Computed values

Crystal & Space group & Case & Functional & Remark & Defect formation enthalpy ΔH$_f$ [eV] \\
\hline
Ag1 Ga7 & Fm-3m & neutral vacancy on the silver sublattice, supercell of 32 atoms, under gallium-rich conditions & r2SCAN meta-GGA & doubtful: it includes the strain energy of another functional's geometry & 0.80 \\
Se2 Te1 Y4 & R-3m & neutral vacancy on the yttrium sublattice (6-fold site), vs. pure elements, 28 atoms/cell & r2SCAN meta-GGA & - & 0.92 \\